Calculated properties

According to DFT-HSE06, LaY3Bi2AsTe (C2/m) has an electronic DOS in a window of about ±0.4 eV centered on the Fermi energy of 0.274 states/eV per atom and an energy of mixing ΔE_mix (reference states: La4Bi2AsTe and Y4Bi2AsTe, both in space group P2/m) of 26.21 meV/atom.

At the DFT (LDA) level, Hf2Zr3C2N3 (R3m) (remark: doubtful) shows an electronic DOS in a window of about ±0.4 eV centered on the Fermi energy of 0.227 states/eV per atom.

At the SCAN level, W_{Sc} in ScPtGa (P-62m) (16.7% W) shows an electronic DOS in a window of about ±0.4 eV centered on the Fermi energy of 0.455 states/eV per atom.

At the rev-vdW-DF2 level, a neutral Ti vacancy in Hf2TiSi2 (P4/mbm) (30-atom cell) shows an electronic DOS in a window of about ±0.4 eV centered on the Fermi energy of 0.723 states/eV per atom.

According to DFT-PBEsol, V_{Ga}[0] (site 2 of 2) in MnRh4NiGa2 (P4/mmm) (32-atom cell) has an electronic DOS in a window of about ±0.4 eV centered on the Fermi energy of 0.917 states/eV per atom, a spin polarisation in the vicinity of the Fermi level of 8.20 %, a M_tot per cell of 22.87 μB and a maximum local spin moment of 3.308 μB.

According to DFT-HSE06, Cd_{As} in famatinite-type Cu3AsSe4 (1 in 4) has an electronic DOS in a window of about ±0.4 eV centered on the Fermi energy of 0.290 states/eV per atom.

At the optPBE-vdW level, Y8CTe3S3 (R-3m) shows an electronic DOS in a window of about ±0.4 eV centered on the Fermi energy of 0.461 states/eV per atom.

At the rVV10 level, V_{S}[0] (next to 3 Zr) in ZrMoS2Te2 (P3m1) (24-atom cell) shows an electronic DOS in a window of about ±0.4 eV centered on the Fermi energy of 0.436 states/eV per atom.

According to DFT-HSE06, Sn_{Ti} in ZrTi2N (Cmmm) (1 in 18) has an electronic DOS in a window of about ±0.4 eV centered on the Fermi energy of 0.407 states/eV per atom.

According to HISS, Al_{i}[0] in Ga3AlN2As2 (Cm) (32-atom cell) has an electronic DOS in a window of about ±0.4 eV centered on the Fermi energy of 0.084 states/eV per atom.

At the HSE12 level, Y2CuSe (R-3m) shows an electronic DOS in a window of about ±0.4 eV centered on the Fermi energy of 0.539 states/eV per atom.

According to DFT-PBEsol, As substituting for Ge in TaNbGe (Pnma) (1 in 8) has an electronic DOS in a window of about ±0.4 eV centered on the Fermi energy of 0.424 states/eV per atom.

At the DFT-HSE06 level, W_{Cr} in CrPt2Ni (P4/mmm) (25% W) shows an electronic DOS in a window of about ±0.4 eV centered on the Fermi energy of 0.336 states/eV per atom, a spin polarisation in the vicinity of the Fermi level of 29.49 %, a M_tot per cell of 14.92 μB and a maximum local spin moment of 3.732 μB.

At the DFT (LDA) level, Se_{Sn}[0] (site 3 of 3) in TaSn3S2Se6 (P3m1) (48-atom cell) shows an electronic DOS in a window of about ±0.4 eV centered on the Fermi energy of 0.224 states/eV per atom.

According to DFT-PBEsol, Cu_{Si} in Zr2Si (dizirconium silicide) (I4/mcm) (1 in 8) has an electronic DOS in a window of about ±0.4 eV centered on the Fermi energy of 0.745 states/eV per atom.

At the DFT-PBEsol level, Fe2PtAl3 (P4/mmm) shows an electronic DOS in a window of about ±0.4 eV centered on the Fermi energy of 0.772 states/eV per atom, a spin polarisation in the vicinity of the Fermi level of -18.57 % and a maximum local spin moment of 0.209 μB.